Calculated properties

We ran HSE06 on an Al atom (bonded to 4 O at 1.76 to 1.82 Å; 2.7 Å from the defect's centre; 3.1 Å into the amorphous Al2O3 from the interface) at an O vacancy (charge +2; 4.2 Å into the amorphous Al2O3 from the interface) in a stack of a-ZrO2/a-Al2O3 stack (remark: one small model of the interface; includes a wider rearrangement of the stack) and found that its q_Al (IAO, ground state) is 1.34 e.
When an Al atom (bonded to 5 O at 1.71 to 2.10 Å; 3.3 Å from the defect's centre; 0.9 Å into the amorphous Al2O3 from the interface) at an O vacancy with added F (charge +1; 0.1 Å into the amorphous Al2O3 from the interface) in a stack of amorphous HfO2 on amorphous Al2O3 is calculated with HSE06 (remark: one small model of the interface; includes a wider rearrangement of the stack; atoms move off their sites), the q_Al (IAO, ground state) is 1.27 e.